With HSE, we obtain for monoclinic Sc$_2$TiIr$_3$ (P2/m, no. 10) a density of states within about 0.4 eV of the Fermi energy of 0.303 states/eV per atom.